Crystal, Symmetry, Case, Theory, Remark, Formation energy [eV]
YCu4Ga, Cmmm, "neutral Y interstitial, 36-atom cell, from the pure elements", PET-OMAD-S (machine-learned potential), -, 2.11
Cd2In2O5, R3m, "neutral Cd interstitial, 36-atom cell, from the pure elements", GGA-PBEsol, -, 1.89
Mn2FeGe3, "Cmmm, #65", "neutral Ge-on-Fe antisite, relative to the pure elements, supercell of 36 atoms", DFT-LDA, doubtful: it includes the strain energy of another functional's geometry, 1.81
BaTeSe2, "C2/c, #15", "neutral Te-on-Se antisite, relative to the pure elements, supercell of 32 atoms", r²SCAN, -, 0.42
PtInF6, P-1, "neutral In vacancy, 32-atom cell, from the pure elements", DFT-LDA, doubtful: it includes the strain energy of another functional's geometry, 4.29
NbW3S2Se6, "Imm2, #44", "neutral Se-on-S antisite, relative to the pure elements, supercell of 24 atoms", rVV10, -, 0.61
W3Ti5Si8, "Pmm2, #25", "neutral Ti vacancy (site 3 of 3), relative to the pure elements, supercell of 32 atoms", MACE-MPA-0 (machine-learned potential), -, 2.34
In3Sn5, Pmmm, "neutral Sn vacancy (site 2 of 4), 32-atom cell, In-rich", rev-vdW-DF2, doubtful: it includes the strain energy of another functional's geometry, 0.44
La2RuZn3, "R-3m, #166", "neutral Zn-on-La antisite, relative to the pure elements, supercell of 24 atoms", LAK, doubtful: it includes the strain energy of another functional's geometry, 0.09
Mg2HfO4, I41/amd, "neutral Mg-on-Hf antisite, 28-atom cell, from the pure elements", SCAN, doubtful: it includes the strain energy of another functional's geometry, 8.12
La2Au4GaSi3, P-4m2, "neutral La vacancy, 30-atom cell, from the pure elements", HSE, doubtful: it includes the strain energy of another functional's geometry, 4.88
LaIrCoO6, "P312, #149", "neutral O vacancy, relative to the pure elements, supercell of 27 atoms", r²SCAN, -, 3.00
ordered Hf0.8Zr0.2S1.8Se0.2, "P3m1, #156", "neutral Hf vacancy (site 2 of 4), relative to the pure elements, supercell of 60 atoms", rMS-RPBEl, doubtful: it includes the strain energy of another functional's geometry, 5.92
SrCa2YSe4, P2/m, "neutral Sr-on-Ca antisite (site 2 of 2), 32-atom cell, from the pure elements", mBEEF, doubtful: it includes the strain energy of another functional's geometry, 0.18
LaCoGa6, P4/mmm, "neutral Ga-on-La antisite, 32-atom cell, from the pure elements", N12, doubtful: it includes the strain energy of another functional's geometry, 4.00
ordered Ta0.5Nb0.5Mo3, "P4/mmm, #123", "neutral Nb-on-Ta antisite, relative to the pure elements, supercell of 32 atoms", GGA-PBEsol, -, 0.12